DFT results

formula, system, method, remark, C_Q(¹⁷O) [MHz], quadrupole asymmetry parameter η
a-InGaZnO₄ model prepared by cooling at 270 K/ps, "O atom (bonded to 3 In; 3.28 Å from the defect) at an O vacancy holding one H (charge +1; as H on metal; the missing O was bonded to 2 In and 1 Ga; nearest metals Ga at 1.9 Å, In at 2.1 Å, In at 2.5 Å, Ga at 3.5 Å and In at 3.5 Å)", r²SCAN, such values missed their lab check; a learned potential made the glass, 4.13, 0.57